First-principles data

According to MACE-MPA-0 (machine-learned potential), Al5Ru2Ti in Pmmm has a lowest optical phonon at the zone centre (negative if imaginary) of -88.34 cm⁻¹. According to MACE-MPA-0 (machine-learned potential), Ni6Mn5Si in Immm has a lowest optical phonon at the zone centre (negative if imaginary) of 80.26 cm⁻¹.